PET-MAD corrected by r2SCAN, by classical dynamics run on pentalithium aluminate (space group Ccc2, #37), element: Li, temperature: 600, vacancies: 0 (remark: an upper limit) finished: log10 of Li's tracer diffusion coefficient (or its upper limit) at 600 K in the perfect crystal, in dynamics under a potential corrected by DFT = -6.81 cm²/s, log10 of Li's ionic conductivity (or its upper limit) at 600 K in the perfect crystal, in dynamics under a potential corrected by DFT = -1.47 S/cm